First-principles data

tungstenite (WS2) in P63/mmc, vacancy–niobium defect pair (V_S–Nb_W), 2H stacking, cell parameters taken from experiment, defect charge -1 by DFT (r2SCAN) (remark: such values missed their lab check, which had only other elements) => initial-state contribution to the S 2p XPS binding-energy shift from the pristine crystal, averaged over 2 atoms 3.9 Å from the defect centre -0.39 eV, initial-state contribution to the W 4f XPS binding-energy shift from the pristine crystal, averaged over 2 atoms 4.1 Å from the defect centre -0.49 eV